Calculated properties

Task: estimate the r²SCAN ΔSCF on r²SCAN+rVV10 geometries result for a C atom (in C5H5O3Ru; bonded to H, 2 C and Ru; one of 3 alike) of the adsorbed product of the step O-Ru(C5H5)* + O3 → O-Ru(C5H5O3)* (earlier: RuCp2 binds at O-H and loses Cp as CpH) on α-cristobalite SiO$_2$ (101) with silanol number α$_{OH}$ = 4.9 nm⁻² (single silanols) (θ = 0.61 nm⁻²) (remark: its lab check passed, but had no case like this; the product may have lower forms).
Answer: C 1s binding energy (referenced to the vacuum level of the adsorbate-free surface, calibrated to one measured line) 290.27 eV